Simulation summary

crystal  symmetry  method  remark  result
Rb2K3NaO2Te  Pmm2  HSE06  doubtful: it includes the strain energy of another functional's geometry  ΔHf -1.03 eV atom⁻¹
MgHgS2  R-3m  LDA  without LO-TO splitting  ω_max(Γ) 390 cm⁻¹
Al3Y2Zn  P6_3/mmc  r2SCAN  -  theoretical band gap 0.00 eV
As2BaGeO8  C2/m  evGW@r2SCAN  -  theoretical direct band gap 6.952 eV